Formula & Symmetry & System & Functional & Remark & Formation energy [eV atom⁻¹] \\
\hline
ScTeSe₄ & No. 12 & - & SevenNet-l3i5 (machine-learned potential) & doubtful: it includes the strain energy of another functional's geometry & -0.63 \\
TiHf₇C₈ & No. 12 & - & BEEF-vdW & doubtful: it includes the strain energy of another functional's geometry & -0.97 \\
Ni2Cu3Al2In3 & Cm & - & DFT (PBEsol) & - & -0.19 \\
ZrSe₂I₂ & No. 12 & two-dimensional (2D) nanosheet, 1 ML & rVV10 & - & -0.99 \\
IrYSi₃ & No. 107 & - & r2SCAN meta-GGA & - & -0.83 \\
Hf7ZrC2N2 & C2 & - & MACE-MPA-0 (machine-learned potential) & - & -0.96 \\
HRhS₂ & No. 31 & - & rVV10 & - & -0.42 \\
In₂Au₃Pd₂ & No. 12 & - & vdW-DF3-opt2 & doubtful: it includes the strain energy of another functional's geometry & -0.29 \\